First-principles data

We ran PBEsol on the point defect V_Hf (q = 0) in HfAl₃ [#12] (calculated in a cell of 32 atoms) and found that its density of states within about 0.4 eV of the Fermi level is 0.303 states/eV per atom.
When a nanosheet of CdCl₂ [#166] (1-layer slab) is calculated with PBE+D3(BJ), the formation energy is -1.1 eV per atom.
We ran PET-MAD-S 1.6+D3(BJ) (machine-learned potential) on the (10-10) face of 2H-ZnS (film 6.6 angstroms in thickness) and found that its surface energy is 0.6 J/m².
We ran LDA on the (100) surface of CoP [Pnma] (7.5 Å film) and found that its theoretical band gap is 0.0 eV.
We ran PBEsol on the (001) face of CaAgZn [#12] (film 10.6 angstroms in thickness) and found that its density of states within about 0.2 eV of the Fermi level is 0.589 states/eV per atom.
When the (100) surface of Pt2Si [I4/mmm] (5.9 Å film) is calculated with PBEsol (remark: doubtful), the density of states within about 0.2 eV of the Fermi level is 0.380 states/eV per atom.
When the (11-20) face of CdInAlO₄ [#160] (film 8.4 angstroms in thickness) is calculated with RPBE, the electron affinity is 4.4 eV.
We ran vdW-DF-cx on ordered Zr₀.₅Ti₀.₅H [#6] and found that its formation energy is -0.5 eV per atom.
We ran LDA on the point defect Pt_Pd (12-fold site) in Pd₅InAs [#123] (1/20 substitution) and found that its density of states within about 0.4 eV of the Fermi level is 0.217 states/eV per atom.
We ran r2SCAN on the point defect V_N (q = 0) (site 1 of 5) in Al₆N₅P [#156] (calculated in a cell of 36 atoms) and found that its density of states within about 0.4 eV of the Fermi level is 0.170 states/eV per atom.
When a thin film exposing the (100) face of ThAgPO (film thickness ~8 Å, plane indexed on the ordered lattice, Sn replacing the outermost Th atoms) is calculated with HSE06, the theoretical band gap is 0.0 eV.
When ordered Sn₀.₂₅Ge₀.₅₆₂₅Si₀.₁₈₇₅ [#156] is calculated with MACE-MPA-0 (machine-learned potential), the formation energy is 0.1 eV per atom.